GGA-PBEsol run on InAl₃AsSb₃ (space group P3m1, #156) (remark: doubtful: the gap is so narrow that the bands may be inverted) finished: hole effective mass (harmonic mean over directions) = 0.130 mₑ
SCAN run on potassium thallium zinc phosphide KTlZn₂P₂ (space group P3̄m1, #164) finished: hole effective mass (harmonic mean over directions) = 0.218 mₑ
r2SCAN+D3(BJ) run on zirconium titanium tin sulfide ZrTiSnS₆ (space group R3̄, #148), 100% unlike-species pairs, R3̄ ordering finished: hole effective mass (harmonic mean over directions) = 0.763 mₑ, E − E(R3 ordering) = 0.033 meV/atom
rVV10 run on C₄Br₄S₃ (space group P1̄, #2), under biaxial strain of -0.75% in the (010) plane (remark: doubtful) finished: hole effective mass (harmonic mean over directions) = 2.816 mₑ
rev-vdW-DF2 run on Hf₂Sn₃S₆Se₄ (space group P3m1, #156), at 1 GPa finished: hole effective mass (harmonic mean over directions) = 0.335 mₑ
WC run on cesium bismuth sulfide CsBiS₂ (space group R3m, #160) finished: hole effective mass (harmonic mean over directions) = 1.393 mₑ
SCAN+rVV10 run on Pb2Sn2HgS5 (space group Cm), +1.5% biaxial strain in the (001) plane, other dimensions held (remark: doubtful) finished: hole effective mass (harmonic mean over directions) = 0.387 mₑ
r2SCAN+rVV10 run on MgAlInGeO₆ (space group R3, #146) (remark: doubtful) finished: hole effective mass (harmonic mean over directions) = 1.873 mₑ
r2SCAN+D4 run on C₆H₂B₂Cl₂S₄ (space group P1̄, #2), at 2 GPa (remark: doubtful) finished: hole effective mass (harmonic mean over directions) = 0.822 mₑ
DFT-LDA run on rubidium indium bismuth bromide Rb₂InBiBr₆ (space group R3, #146) finished: hole effective mass (harmonic mean over directions) = 0.262 mₑ
MS-PBEl run on Ag₂CdSiSTe₃ (space group Cm, #8) (remark: doubtful) finished: hole effective mass (harmonic mean over directions) = 0.515 mₑ
GGA-PBEsol run on ordered Sc₀.₂Al₀.₈N (space group Immm, #71), -3.6% (001) biaxial strain, out-of-plane dimension fixed finished: hole effective mass (harmonic mean over directions) = 0.521 mₑ, median photon energy of the optical transitions = 8.619 eV, average of the two in-plane principal stresses (tension taken as positive) = -26.93 GPa
GGA-PBEsol run on Cd₃STe₂ (space group Imm2, #44) finished: hole effective mass (harmonic mean over directions) = 0.150 mₑ
SCAN+rVV10 run on C₆H₈O₄ (space group P1, #1), under biaxial strain of +1.2% in the (010) plane finished: hole effective mass (harmonic mean over directions) = 4.662 mₑ
r²SCAN run on Al₃NP₂ (space group P3m1, #156) finished: hole effective mass (harmonic mean over directions) = 0.398 mₑ, GH = 55.16 GPa, E_Hill = 141.4 GPa, stiffness matrix element C11 = 176.7 GPa, stiffness matrix element C12 = 69.60 GPa
GGA-PBEsol run on sodium mercury phosphide Na₄HgP₂ (space group R3̄m, #166), +1.5% strain along the [0001] axis, no transverse cell relaxation finished: hole effective mass (harmonic mean over directions) = 0.730 mₑ, strain energy Es = 0.923 meV/atom, uniaxial stress (+ tensile, − compressive) = 0.951 GPa